According to r2SCAN on HSE06 geometries, a pair made of a zinc dopant on an aluminum site and a zirconium dopant on an aluminum site (Zn_Al–Zr_Al) in corundum (alumina) (charge +1, spin 1/2, about C1 symmetry, nucleus: Al with 6 O at 1.82 to 2.00 Å, 1.86 Å from the atom with the most spin) (remark: the isotropic part lacks core polarization) has an isotropic ²⁷Al hyperfine coupling a of -22.3 MHz and an axial ²⁷Al hyperfine coupling b (A∥ = a + 2b) of 0.85 MHz.

According to r2SCAN+rVV10, the reaction Ga(CH3)3(g) → Ga(CH3)2* + CH3* (dissociative adsorption; Ga(CH3)2 goes to the N atom and CH3 to the In atom) at two bonded surface atoms (bare In and bare N) on GaN(10-10) clean surface (surface cell area 1.32 nm²) has a zero-point correction to the adsorption energy before reaction of 0.05 eV and a zero-point correction to the reaction energy (from the separated reactants to the product) of 0.07 eV.

At the r2SCAN on r2SCAN+rVV10 geometries level, a surface W atom (bonded to 10 W, and to N of the adsorbate; 0.1 Å above the adsorbate-free surface's top heavy atom; one of 4 alike) beside the adsorbed product of the step Ti(NMe2)3* → Ti(NMe2)2* + NMe2* (earlier: Ti(NMe2)4 dissociates at its bond to NMe2) on bare W(110) (coverage 0.88 per nm²) (remark: the product may have lower forms) shows a Bader charge of W (ground state) of 0.26 e, a Bader charge of W (with the core hole, counting its charge) of -0.31 e and a range of the initial-state W 4f7/2 shifts over the like atoms (highest less lowest) of 0.11 eV.

At the BEEF-vdW on rev-vdW-DF2 geometries level, an ordered monolayer of the sulfonic acid C4H10O3S (R-SO3H → RSO3* + ½ H2, R = butyl) on clean iridium (111) surface (4.49 × 10¹⁴ molecules/cm², 2 per cell) (remark: this kind of calculation missed its lab check; such changes were mostly too negative) shows a change in work function on coating of -1.50 eV.

At the optB86b-vdW on r2SCAN geometries level, vacancy-assisted rhodium migration in niobium disilicide (NbSi2) in P6222 (substitutional on the Nb site, paired with V_Nb) (remark: the same calculation in r2SCAN missed its lab check; an upper bound) shows an activation energy of diffusion at a fixed vacancy concentration of 4.42 eV.

At the LAK on r2SCAN geometries level, an O atom (bonded to 1 In and 2 Ga; 2.81 Å from the defect) at an O vacancy holding one H (charge -1; as H on metal; the missing O was bonded to 3 Ga; nearest metals Ga at 1.9 Å, Ga at 2.1 Å, Ga at 2.4 Å, Ga at 2.7 Å and Ga at 3.4 Å) in amorphous indium gallium oxide with an atomic In:Ga ratio of 1:2 (remark: such values missed their lab check; a learned potential made the glass; it may ionize in a larger cell; metals trap two of the electrons, and in HSE06 such forms are almost never as stable as charge +1) shows a quadrupole coupling C_Q of ¹⁷O of 5.02 MHz.

According to r²SCAN, cleavage along the (100) plane of titanium disilicide (TiSi2) in Cmcm (C49 phase with a < c < b, cleaved so that one atomic plane's atoms go partly to each side, leaving 1 Ti and 1 Si per cell on top of one surface and 1 Ti and 3 Si per cell on the other) (remark: r2SCAN probably overstates the clean faces' magnetism; this cut was chosen for its relaxed work, and a flat one may break fewer bonds) has a traction (at a rigid opening of 0.15 Å) of 15.5 GPa, a traction (at a rigid opening of 0.3 Å) of 24.9 GPa, a traction (at a rigid opening of 0.45 Å) of 29.5 GPa, a traction (at a rigid opening of 0.6 Å) of 30.4 GPa, a traction (at a rigid opening of 0.8 Å) of 27.9 GPa and a traction (at a rigid opening of 1.05 Å) of 22.2 GPa.

At the r2SCAN on r2SCAN+rVV10 geometries level, a C atom (in C2H5; bonded to 2 H and C, and to Ti of the surface) of the adsorbed product of the step ZnEt2 → ZnEt* + Et* on bare rutile TiO2(110) (coverage 0.87 per nm²) (remark: the product may have lower forms) shows a Bader charge of C (ground state) of -0.37 e, a Bader charge of C (with the core hole, counting its charge) of -1.20 e and an adsorbate's gain of Bader electrons with the core hole (which overstates the charge transfer) of 0.43.

At the r2SCAN on HSE06 geometries level, a pair made of a carbon dopant on a silicon site and a magnesium dopant on a silicon site (C_Si–Mg_Si) in beta-silicon nitride (charge -1, spin 1/2, about C1 symmetry, nucleus: Si with 4 N at 1.70 to 1.74 Å, 1.7 Å from the atom with the most spin) shows a net spin on the atom (in its Voronoi cell) of 0.005 electrons.

At the RPBE level, intermetallic LiIr3 in Imm2 (remark: not checked against measurements) shows an electron-phonon coupling constant λ of 0.455, a transport electron-phonon coupling constant λ_tr (along a) of 0.503, a transport electron-phonon coupling constant λ_tr (along b) of 0.471, a transport electron-phonon coupling constant λ_tr (along c) of 0.490 and a logarithmic average phonon energy ω_log of 14.9 meV.

According to rev-vdW-DF2//r2SCAN+rVV10, the reaction Si2H6(g) → SiH3* + SiH3* (dissociative adsorption; SiH3 goes to the Sb atom and SiH3 to the Al atom) at two bonded surface atoms (bare Al and bare Sb) on AlSb(110) clean surface (surface cell area 1.61 nm²) (remark: r2SCAN+rVV10 missed its lab check on barriers) has an activation barrier (from the adsorbed state) of 1.38 eV, a transition-state energy (relative to the separated reactants) of 0.78 eV, a reverse barrier of 1.56 eV and an overall barrier (largest rise from any state to a later one) of 1.38 eV.

At the ωB97M-V/SMD//B3LYP-D4 with no outer waters level, [CrO2(C4H5O6)(OH)] (solvent: water) (tetrahedral, singlet, ligand bound by 1 alcohol O, protonated at alcohol O and carboxyl O ×2; ligand, in any protonation state: L-tartrate) shows a HOMO energy of -10.564 eV, a LUMO energy (may be a diffuse state) of -1.536 eV, a continuum solvation energy of -107.8 kJ/mol and a dipole moment of 11.59 D.

At the r2SCAN+rVV10 level, a 3-atom Mn cluster on Si(111), with one H on each top Si atom (lowest form found, including any reaction with the surface) (remark: this method missed its lab check; it reacts with the surface, and a lower structure may well be missing; its magnetic state differs between methods) shows a binding energy per atom against free atoms (positive if bound) of 2.03 eV.

At the r2SCAN with half a core hole level, an O atom (neighbours Zn at 1.93 Å (which has 5 O), In at 2.13 Å (5 O), In at 2.23 Å (6 O), In at 2.61 Å (6 O)) in amorphous phase of In-Ga-Zn-O with 2:2:1 cation stoichiometry (sample 8, generated by quenching, no defect introduced, smeared by 1 eV, energy axis anchored to the peak position measured for ZnO) (remark: such values missed their lab check; a learned potential made the glass) shows a peak energy of the O K-edge absorption (5th of 6 peaks) of 543.1 eV and a peak energy of the O K-edge absorption (6th of 6 peaks) of 546.1 eV.

At the r2SCAN+rVV10//rev-vdW-DF2 level, SiH3Cl(a) → SiH2Cl(a) + H(a) on Si-terminated t-MoSi2(112) predosed to a coverage of 6.5 Br atoms/nm² (1.24 nm² surface supercell) (remark: the same calculation in rev-vdW-DF2 missed its lab check on clean surfaces' barriers; the surface itself rearranges; the layer rearranges into a higher form than its reference, and a lower one may exist; the layer has a lower arrangement that the search missed; the barrier may be too high, as the path starts above the reactants' lowest state) shows a reverse activation barrier from the separately adsorbed products of 0.92 eV.

According to B3LYP-D4/C-PCM, the second transition state in the aqueous cleavage of the Ge-O bond of Ge(GeH3)(OH)2-OGeH3 (a cluster model of germanium's native oxide) by HF2⁻ (3 further explicit waters, etchant at 1 mol/L, associative path; at this point: Ge-O breaks and H transfer) has a Ge-O distance (bond to the leaving group) of 2.064 Å and a magnitude of the imaginary frequency of 75 cm-1.

At the PBEsol + non-self-consistent spin-orbit coupling on rescaled r2SCAN geometries level, a free-standing 0.66 nm thick (101) film of Ru2Al3 in I4/mmm (11 atomic layers, both faces Al-terminated and cut 0.58 Å above the next Al layer, 300 K, current along [010]) (remark: not checked against measurements) shows a ballistic conductance per width of 4.58 G₀/nm, a ballistic conductance per cross-sectional area of 0.538 ×10¹⁵ S/m², a ratio to the bulk's ballistic conductance per area of 1.09 and a ratio to the bulk's conductivity (at the same constant relaxation time) of 0.734.

At the r²SCAN level, vacancy-assisted palladium migration in titanium monosilicide (TiSi) in Pnma (Ti-site substitution plus Ti vacancy, b < c < a cell convention) (remark: not checked against measurements; activation energies built on it missed their lab check) shows a migration barrier (along [010]) of 3.28 eV, a upper bound on the migration barrier (in all three dimensions) of 3.72 eV and a top of the highest hop in which the guest moves (above the lowest guest-vacancy pair) of 1.34 eV.

At the HSE06 level, a cobalt dopant on an aluminum site (Co_Al) in indium aluminum arsenide (InAl3As4) in P-43m (alloy with ordered site occupancies) (remark: this method missed its lab check) shows a lowest stable charge of -1 e.

According to transition-state theory with Eckart tunneling on ωB97M-V//ωB97X-D3(BJ), the gas-phase protolysis SiH3N(CH3)2 + CH3CH(CH3)OH → SiH2(N(CH3)2)(OCH(CH3)2) + H2 (remark: this method missed its lab check on rates) has a log10 of the reaction probability per collision (100 °C, high-pressure limit) of -21.4, a log10 of the reaction probability per collision (200 °C, high-pressure limit) of -18.4, a log10 of the reaction probability per collision (300 °C, high-pressure limit) of -16.5 and a log10 of the reaction probability per collision (400 °C, high-pressure limit) of -15.0.

According to rev-vdW-DF2, CH3CHOH adsorbed on Mo(110) in the presence of 1.7 preadsorbed ethylbenzene molecules per nm² (1.75 nm² cell, PhEt: ethylbenzene) (remark: this method missed its lab check on clean surfaces; the search may have missed a lower arrangement of the layer) has a formation energy (against CH4(g), H2O(g) and H2(g)) of 1.22 eV.

According to r²SCAN, an O atom (bonded to 4 In at 2.13 to 2.29 Å) in amorphous In2O3 (defect-free, quenched sample 6) (remark: such values missed their lab check; a learned potential made the glass) has a quadrupole coupling C_Q of ¹⁷O of -0.97 MHz and a field-gradient asymmetry η of 0.86.

According to r²SCAN, Mg-doped Ge (Fd-3m, 6.8×10²⁰ cm⁻³, 1.56 at.% substitutional Mg) (periodic arrangement of neutral dopant atoms, undoped bulk r2SCAN cell dimensions, without spin-orbit coupling, E_CBM evaluated at L) (remark: the same calculation in HSE06 missed its lab check; the band edge that is followed isn't the host's outermost in this method) has a computed change in the band gap (undoped host with as many holes in jellium) of 0.015 eV.

According to r2SCAN+rVV10, a surface Al atom (bonded to 6 Al, and to 2 Co of the adsorbate; 0.7 Å above the adsorbate-free surface's top heavy atom) beside the adsorbed product of the step CCTBA → CO* + C11H10Co2O5* (CCTBA dissociates at its Co-C bond) on bare Al(111) surface (areal coverage of 0.91 per square nanometer) (remark: the product may have lower forms) has a shortest bond length Al-Al of 2.82 Å, a longest bond length Al-Al of 2.93 Å, a shortest bond length Al-Co (to the adsorbate) of 2.81 Å and a longest bond length Al-Co (to the adsorbate) of 2.86 Å.

According to r2SCAN-D4//ωB97X-D3(BJ), the gas-phase dissociation Pt(CO)2(NCMe) → Pt(CO)2 + MeCN (NCMe: acetonitrile) (remark: not checked against measurements) has a bond dissociation energy at 0 K of 0.65 eV.

According to HSE06, a pair made of a cadmium dopant on a gallium site and a magnesium dopant on a gallium site (Cd_Ga–Mg_Ga) in gallium phosphide (GaP) (charge -1, spin 1/2, about Cs symmetry, nucleus: P with 4 Ga at 2.36 to 2.37 Å, 7.72 Å from the atom with the most spin) has a net spin on the atom (in its Voronoi cell) of 0.031 electrons, a net s spin on the atom (in its PAW sphere) of 0.001 electrons and a net p spin on the atom (in its PAW sphere) of 0.020 electrons.

According to r2SCAN molecular dynamics, the recoil ejection of MgF from the surface of initially bare MgO(100), then modified (O replaced by 2 F: 8.5 per nm²) (kick along the outward normal to the group MgF as a whole with ligands that it shared with its neighbours, which has 3 Mg-F, 1 Mg-O and 1 F-Mg bonds to the surface and whose Mg is outermost, 1.41 nm² cell at 0 K, one trajectory after a recoil of 9.7 eV, the departing fragment being the kicked atoms with any ligands that hung on them, less any that have broken away) has a kinetic energy of the departing fragment along the normal (at 99.52 fs) of 0.37 eV.

At the DD-PBE0 on HSE06 geometries level, Mg on Hf's site next to Sc on Hf's site in HfO2 in Pca21 (charge 0, spin 1/2, about C1 symmetry, nucleus: Hf with 7 O at 2.07 to 2.23 Å, 2.12 Å from the atom with the most spin) (remark: a lower, rearranged state exists; the electron may be partly the host's own; the isotropic part lacks core polarization) shows an isotropic ¹⁷⁷Hf hyperfine coupling a of -19.1 MHz and an axial ¹⁷⁷Hf hyperfine coupling b (A∥ = a + 2b) of -0.68 MHz.

According to r2SCAN ΔSCF on r2SCAN+rVV10 geometries, a surface Ni atom (bonded to 9 Ni, and to C and Mo of the adsorbate; 0.1 Å above the adsorbate-free surface's top heavy atom; one of 2 alike) beside reacted Mo(CO)6 (split into C5MoO5 (on Ni) and CO (on Ni)) on bare Ni(111) (coverage 1.20 per nm²) (remark: its lab check passed, but had no case like this; other products may be lower; about the mean of a spin-split line) has a core-level Ni 2p3/2 binding-energy shift (relative to the substrate's own line) of -0.21 eV, an initial-state part of the Ni 2p3/2 shift (relative to the substrate's own line) of -0.24 eV and a final-state (screening) part of the Ni 2p3/2 shift (relative to the substrate's own line) of 0.03 eV.

At the r²SCAN level, chlorine at an interstitial site (Cl_i) in hafnium diboride (HfB2) in P6/mmm (energetically preferred site, Cl with 2 neighboring B) (remark: rough, from a coarse k-mesh) shows a relaxation volume of 23.9 Å³.

At the rev-vdW-DF2 with spin-orbit coupling level, a bilayer of α-In2Se3-type Al2Se3 (fourfold side down) on α-In2Se3-type Al2Se3 (fourfold side up) in AcBbA CbBaC stacking (site order: bottom to top, uppercase = anion) (remark: not checked against measurements) shows a valence band maximum relative to the vacuum above (at Γ) of -6.570 eV, a share of the valence band maximum on layer 1 from the bottom of 50 %, a share of the valence band maximum on layer 2 from the bottom of 50 %, a conduction band minimum relative to the vacuum above (at 0.96 of the way from Γ to M) of -5.073 eV, a share of the conduction band minimum on layer 1 from the bottom of 50 % and a share of the conduction band minimum on layer 2 from the bottom of 50 %.

At the r²SCAN level, an ordered alloy with phosphorus at a site fraction x = 1/8 on the arsenic sublattice of gallium arsenide (GaAs) in F-43m (charge-neutral Ga8As7P cell with F-43m symmetry, sheared on the (111) plane in the [11-2] direction, remaining stresses relaxed to zero) shows a strain normal to the plane (at 1.4% shear strain) of 0.0 %, a strain normal to the plane (at 3.5% shear strain) of 0.0 %, a strain normal to the plane (at 7% shear strain) of 0.1 %, a strain normal to the plane (at 10.5% shear strain) of 0.1 %, a strain normal to the plane (at 14% shear strain) of 0.2 % and a strain normal to the plane (at 17.5% shear strain) of 0.2 %.